Simulation summary

Crystal	Symmetry	Functional	Remark	Calculated onset above band gap [eV]	Onset of direct absorption at 10 per μm [eV]	Direct absorption at 589 nm [per μm]	Efficiency of an ideal solar cell 0.5 μm thick by direct absorption [%]
Er2TeSe2	Immm	r2SCAN+rVV10 shifted to the HSE06 gap	4f levels left out	0.56	2.77	0.00	7.8
Rb2PoSe4	C2/m	r2SCAN+rVV10 shifted to the HSE06 gap	-	0.27	2.23	7.2	20.6
P2TeS6	R3	r2SCAN+rVV10 shifted to the HSE06 gap	-	0.41	2.40	0.00	11.6
CsMoBr6	C2/c	r2SCAN+U+rVV10 shifted to the HSE06 gap	-	0.13	1.26	19	26.7
Na3Pm3HfS8	R-3m	r2SCAN+rVV10 shifted to the HSE06 gap	4f levels left out	0.70	3.58	0.00	2.8
Ta2Rh2GaSb	I-42d	r2SCAN shifted to the HSE06 gap	-	0.33	2.26	5.1	23.0
Li3WO4	P-1	r2SCAN+U shifted to the HSE06 gap	-	0.12	2.99	0.00	16.3
AgGaGeSe4	I-4	r2SCAN+rVV10 shifted to the HSE06 gap	-	0.03	2.74	0.00	15.7